Calculated properties

With PBEsol ΔSCF on r2SCAN+rVV10 geometries, we obtain for a surface Ta atom (bonded to 5 N, and to Cl and Ti of the adsorbate; 0.5 Å below the adsorbate-free surface's top heavy atom; one of 2 alike) beside intact adsorbed TiCl4 on clean c-TaN(100) with a distorted structure (coverage 0.65 per nm²) (remark: its lab check passed, but had no case like this; the thin slab distorts; the surface is metastable, as it has a lower form; the slab is probably too thin, so it may be 0.4 eV off; its calibration, in a metal, may not carry over) a BE(Ta 4f7/2) relative to the Fermi edge with single-line experimental calibration of 23.73 eV.
Calculations on a surface Ta atom (bonded to 10 Ta, and to 2 F of the adsorbate; 0.1 Å above the adsorbate-free surface's top heavy atom; one of 3 alike) beside reacted SF6 (split into FS (on Ta) and 5 × F (on Ta)) on clean (110) surface of tantalum (coverage 0.81 per nm²) with RPBE ΔSCF on r2SCAN+rVV10 geometries (remark: its lab check passed, but had no case like this; other products may be lower) yield a BE(Ta 4f7/2) relative to the Fermi edge with single-line experimental calibration of 22.34 eV and an E<sub>B</sub>(Ta 4f7/2) − E<sub>B</sub>(substrate Ta 4f7/2) of 0.77 eV.